Computed values

B3LYP-D4/C-PCM predicts that IM3 of Ge–O bond cleavage by F⁻(aq), Ge(OGeH₃)₂(OH)–OGeH₃ model cluster of GeO₂ (3 further explicit waters, etchant at 1 mol/L, associative path; at this point: adduct) has an interatomic distance r(Ge-O) for the bond to the departing group of 2.242 Å, a Ge–F distance to the incoming group of 1.853 Å and an angle of the new bond relative to the bond to the leaving group of 172 deg. B3LYP-D4/C-PCM predicts that the third transition state in the aqueous cleavage of the Ge-O bond of Ge(OH)-OGeOH (a cluster model of GeO) by water (3 further explicit waters, in pure water, associative path; at this point: Ge-O forms and Ge-O breaks) has an interatomic distance r(Ge-O) for the bond to the departing group of 2.219 Å, an imag. freq. (abs. value) of 41 cm⁻¹, a length of the forming Ge–O bond of 3.019 Å and an entering group–reaction centre–leaving group angle of 171 deg. B3LYP-D4/C-PCM gives the third activated complex of the reaction in which HF splits the germanium–oxygen bond of Ge(OH)₃-OGe(OH)₃ (a cluster mimicking GeO₂) in aqueous solution (1 further explicit water, etchant at 1 mol/L, associative path; at this point: 2 H transfers) an interatomic distance r(Ge-O) for the bond to the departing group of 1.886 Å and an imag. freq. (abs. value) of 524 cm⁻¹. B3LYP-D4/C-PCM predicts that the third intermediate in the aqueous cleavage of the Ge-O bond of GeF3-OSi(OH)3 (a cluster model of a silicate of Ge) by HF with H3O⁺ (3 further explicit waters, etchant at 1 mol/L, its parts already together, associative path; at this point: adduct) has an interatomic distance r(Ge-O) for the bond to the departing group of 2.003 Å. B3LYP-D4/C-PCM gives the first intermediate in the aqueous cleavage of the Ge-O bond of Ge(OH)3-OSiH3 (a cluster model of SiGe's oxide) by HF (no further explicit waters, etchant at 1 mol/L, associative path; at this point: adduct) an interatomic distance r(Ge-O) for the bond to the departing group of 1.774 Å, a Ge–F distance to the incoming group of 1.816 Å and an angle of the new bond relative to the bond to the leaving group of 96 deg. B3LYP-D4/C-PCM predicts that the intermediate in the aqueous cleavage of the Ge-O bond of GeH2(GeH3)-OH (a cluster model of germanium) by OH⁻ (3 further explicit waters, etchant at 1 mol/L, associative path; at this point: adduct) has an interatomic distance r(Ge-O) for the bond to the departing group of 2.052 Å. B3LYP-D4/C-PCM gives the first intermediate on the reaction profile for Ge-O bond breaking in water with HF as the etchant (GeO₂ represented by the Ge(OGeH₃)₂(OH)-OGeH₃ cluster) (3 further explicit waters, etchant at 1 mol/L, associative path; at this point: adduct) an interatomic distance r(Ge-O) for the bond to the departing group of 1.798 Å, a Ge–F distance to the incoming group of 1.906 Å and an angle of the new bond relative to the bond to the leaving group of 89 deg. B3LYP-D4/C-PCM predicts that the fourth intermediate in the aqueous cleavage of the Ge-O bond of GeF3-OSi(OH)3 (a cluster model of a silicate of Ge) by HCl (3 further explicit waters, etchant at 1 mol/L, its parts already together, associative path; at this point: adduct) has an interatomic distance r(Ge-O) for the bond to the departing group of 2.255 Å, a Ge–Cl distance to the incoming group of 2.223 Å and an angle of the new bond relative to the bond to the leaving group of 176 deg. B3LYP-D4/C-PCM predicts that GeF₃-OSi(OH)₃ in an aqueous medium (before any attack on the bond shown by the dash) has an interatomic distance r(Ge-O) for the bond to the departing group of 1.718 Å. B3LYP-D4/C-PCM predicts that the intermediate in the aqueous cleavage of the Ge-O bond of Ge(OH)3-OSiH3 (a cluster model of SiGe's oxide) by OH⁻ (no further explicit waters, etchant at 1 mol/L, associative path; at this point: adduct) has an interatomic distance r(Ge-O) for the bond to the departing group of 1.909 Å.